Computed values

RPBE//rev-vdW-DF2 run on the reaction ScCp2Cl* + H* → ScCpCl* + CpH* on Al/Sc-terminated Al3Sc(111) (remark: this method puts whole depositions too far uphill) finished: surface reaction energy ΔE, each adsorbate in its own cell = 0.28 eV
r2SCAN+rVV10 run on amorphous SiO2 surface bearing 4.1 OH groups per nm², MoO2Cl2 adsorbed on a full inhibitor layer of bis(dimethylamino)dimethylsilane (bound by SiMe2(NMe2)2 + H* → SiC4H12N* + C2H7N; 2.1 per nm²), less one molecule per cell,, 1.45 nm² cell (remark: not checked against measurements; a better pose may have been missed; one patch of a glass that a learned potential made; the reference layer relaxed to a lower form; the slab has a lower form) finished: energy of molecular adsorption, with negative values meaning bound = -0.70 eV
a collision-limit estimate on ωB97M(2)//PBE0-D3(BJ) run on gas-phase reaction ScCp2(OtBu) → ScCp2 + OtBu (remark: not checked against measurements) finished: upper bound on log10(k∞/s⁻¹) at 200 °C = -30.9, upper bound on log10(k∞/s⁻¹) at 300 °C = -22.0, upper bound on log10(k∞/s⁻¹) at 400 °C = -15.8
ωB97M-V//ωB97X-D3(BJ) run on gas-phase abstraction Ru(chd)(CO)3 + CH3 → Ru(cyclo[CH2CHCHCHCHCH])(CO)3 + CH4, chd: 1,3-cyclohexadiene (remark: this method missed its lab check on transition metals' reaction enthalpies) finished: reaction enthalpy ΔH_r (298 K) = -73.7 kJ mol⁻¹, molar Gibbs energy change on reaction at 100 °C and a pressure of 1 bar = -78.2 kJ mol⁻¹, molar Gibbs energy change on reaction at 200 °C and a pressure of 1 bar = -79.2 kJ mol⁻¹, molar Gibbs energy change on reaction at 300 °C and a pressure of 1 bar = -80.0 kJ mol⁻¹, molar Gibbs energy change on reaction at 400 °C and a pressure of 1 bar = -80.8 kJ mol⁻¹
harmonic transition-state theory on RPBE//rev-vdW-DF2 run on reaction Rh(C2H4)2(Cp)* → Rh(C2H4)(Cp)* + C2H4* on Rh(111) precovered with 3.8 NH per nm², 1.57 nm² cell (remark: only an estimate, as no saddle converged; may be too fast, as any rise to the separated fragments isn't counted; the reactant is unbound in this method, so this means little) finished: log10 k_f(200 °C) in s⁻¹ = 4.9, log10 k_f(300 °C) in s⁻¹ = 6.7, log10 k_f(400 °C) in s⁻¹ = 7.9
r2SCAN with HSE06 band edges run on rutile MgF2 [P42/mnm], interstitial Zn, in the growth that favours it most, with chemical potentials relative to the elements of 0 eV for Zn (remark: a lower state may be missing; not checked against measurements) finished: ΔE_f(q = +1) with the Fermi energy at the VBM = -0.73 eV, ΔE_f(q = 0) with the Fermi energy at the VBM = 5.62 eV
PBE0-D3(BJ)//ωB97X-D3(BJ) run on gas-phase dissociative ionization e⁻ + BMe2(OSiMe3) → BMe2⁺ + OSiMe3 + 2 e⁻ (remark: not checked against measurements) finished: E_th (thermochemical, 0 K) = 12.28 eV
HSE06 + transition-state theory with a kT/h prefactor run on normal O site near the interface of an amorphous Al2O3 film on amorphous InGaZn4O7, 2.1 Å into the amorphous Al2O3 from interface 2, total charge +1, reaction: O-H → H on another O, sought towards the channel's middle (remark: one path at one site in one model; the products have a lower arrangement; not checked against measurements) finished: log10(k_reverse [s⁻¹]) at 125 °C, incl. ZPE = 5.2, log10(k_reverse [s⁻¹]) at 400 °C, incl. ZPE = 8.6